{"compound": "4H-SiC", "space_group": "P63mc", "system": "F on C's site, 4H polytype, hexagonal (h) C site, charge -1, F relaxed off the site, no free-carrier scattering, averaged over directions", "method": "r2SCAN + T-matrix and Boltzmann transport", "remark": "this method missed its lab check on dopants that give free carriers; the defect's scattering is probably a little low", "defect density threshold for 10% suppression of κph at T = 300 K [cm^-3]": 2.6e+18, "defect density threshold for 50% suppression of κph at T = 300 K [cm^-3]": 4.6e+19}